First-principles data

Q: What does r2SCAN give for Re_Mo in orthorhombic MoN [Pnma]?
A: The net Bader charge of rhenium is 1.38 e, the magnetic moment on the Re atom is 0 μ_B, the defect relaxation volume is -0.3 Å3, the d_min(Re-N) is 2.14 Å and the d_min(Re-Mo) is 2.65 Å.